Computed values

[r²SCAN+rVV10] trigonal Cu₂HgO₄Sn₂ (P3̄m1): crystallographic density D_x = 7.35 g/cm³, E_hull (compound itself excluded from the hull) = 373 meV atom⁻¹, cohesive energy = 3.97 eV atom⁻¹, DOS at E_F = 0.15 per eV per atom
[r²SCAN+U] monoclinic BaHfNi₂O₆ (C2/m): crystallographic density D_x = 6.69 g/cm³, E_hull (compound itself excluded from the hull) = 99 meV atom⁻¹
[r²SCAN+rVV10] monoclinic Mg₃N₂Se₂V (P2₁): crystallographic density D_x = 3.82 g/cm³, E_hull (compound itself excluded from the hull) = 151 meV atom⁻¹, cohesive energy = 4.39 eV atom⁻¹
[r2SCAN] tetragonal MnPd₄Te (I4/mmm): crystallographic density D_x = 9.36 g/cm³, E_hull (compound itself excluded from the hull) = 101 meV atom⁻¹, cohesive energy = 3.96 eV atom⁻¹, DOS at E_F = 0.51 per eV per atom
[r²SCAN+rVV10] LiZn3Sc2S6 (P3m1): crystallographic density D_x = 3.60 g/cm³, cohesive energy = 4.29 eV atom⁻¹, DOS at E_F = 0.194 per eV per atom
[r2SCAN] monoclinic C₁₀Ca₃Co₉RuY₇ (P2): crystallographic density D_x = 5.29 g/cm³, E_hull (compound itself excluded from the hull) = 81 meV atom⁻¹, cohesive energy = 5.57 eV atom⁻¹, DOS at E_F = 0.48 per eV per atom
[r2SCAN] CaSc2Ni (Pmc21): crystallographic density D_x = 3.13 g/cm³, E_hull (compound itself excluded from the hull) = 38 meV atom⁻¹, cohesive energy = 3.91 eV atom⁻¹, DOS at E_F = 0.91 per eV per atom
[r2SCAN] hexagonal B₁₇Ir₅Os₁₂ (P6̄m2): crystallographic density D_x = 16.08 g/cm³, E_hull (compound itself excluded from the hull) = 22 meV atom⁻¹, cohesive energy = 7.25 eV atom⁻¹, DOS at E_F = 0.24 per eV per atom
[r2SCAN] rhombohedral K₉NO₁₅Si₃Sr₂ (R3): crystallographic density D_x = 2.77 g/cm³, E_hull (compound itself excluded from the hull) = 44 meV atom⁻¹, cohesive energy = 4.64 eV atom⁻¹
[r2SCAN] Fe4Sb (I4/mmm): crystallographic density D_x = 8.19 g/cm³, E_hull (compound itself excluded from the hull) = 179 meV atom⁻¹, cohesive energy = 4.06 eV atom⁻¹, DOS at E_F = 0.40 per eV per atom
[B3LYP] Ca3TbAlTi3O12 (Pc): crystallographic density D_x = 4.79 g/cm³, E_hull (compound itself excluded from the hull) = 31 meV atom⁻¹
[r2SCAN] cubic F₆ScY (Fm3̄m): crystallographic density D_x = 2.79 g/cm³, E_hull (compound itself excluded from the hull) = 53 meV atom⁻¹, cohesive energy = 6.00 eV atom⁻¹
[r2SCAN] orthorhombic AlNaTe₂ (Pmc2₁): crystallographic density D_x = 3.66 g/cm³, E_hull (compound itself excluded from the hull) = 35 meV atom⁻¹, cohesive energy = 3.10 eV atom⁻¹
[r²SCAN+rVV10] hexagonal AsHgNa (P6̄2m): crystallographic density D_x = 7.45 g/cm³, E_hull (compound itself excluded from the hull) = 49 meV atom⁻¹, cohesive energy = 1.94 eV atom⁻¹, DOS at E_F = 0.22 per eV per atom
[r2SCAN] CsFeMoO5 (Cmcm): crystallographic density D_x = 3.27 g/cm³, E_hull (compound itself excluded from the hull) = 134 meV atom⁻¹, cohesive energy = 5.09 eV atom⁻¹
[r2SCAN] monoclinic AgLaO₄Ru (P2₁/c): crystallographic density D_x = 7.20 g/cm³, E_hull (compound itself excluded from the hull) = 203 meV atom⁻¹, cohesive energy = 5.24 eV atom⁻¹
[r2SCAN] GaAlTa2O8 (I-4): crystallographic density D_x = 8.30 g/cm³, cohesive energy = 6.66 eV atom⁻¹
[PBEsol] triclinic Li₃Sc₅Si₁₆W₁₂ (P1): crystallographic density D_x = 8.86 g/cm³, E_hull (compound itself excluded from the hull) = 30 meV atom⁻¹, DOS at E_F = 0.35 per eV per atom
[r2SCAN] monoclinic Li₃NbO₃ (C2/m): crystallographic density D_x = 4.01 g/cm³, E_hull (compound itself excluded from the hull) = 237 meV atom⁻¹, cohesive energy = 4.91 eV atom⁻¹
[r²SCAN+rVV10] monoclinic S₅Sc₂Zn₂ (Cc): crystallographic density D_x = 3.44 g/cm³, cohesive energy = 4.66 eV atom⁻¹
[r²SCAN+rVV10] Co2Au2Se5 (P21/m): crystallographic density D_x = 8.35 g/cm³, E_hull (compound itself excluded from the hull) = 44 meV atom⁻¹, cohesive energy = 3.67 eV atom⁻¹, DOS at E_F = 0.33 per eV per atom
[r²SCAN+rVV10] orthorhombic AlInO₄Sr (Pnma): crystallographic density D_x = 4.83 g/cm³, E_hull (compound itself excluded from the hull) = 52 meV atom⁻¹, cohesive energy = 5.60 eV atom⁻¹
[r2SCAN] trigonal CCo₃Pd₃ (P31m): crystallographic density D_x = 9.66 g/cm³, cohesive energy = 4.60 eV atom⁻¹, DOS at E_F = 0.651 per eV per atom
[r²SCAN+rVV10] tetragonal AsIn₂N (I4̄2d): crystallographic density D_x = 6.35 g/cm³, E_hull (compound itself excluded from the hull) = 105 meV atom⁻¹, cohesive energy = 3.44 eV atom⁻¹, DOS at E_F = 0.00 per eV per atom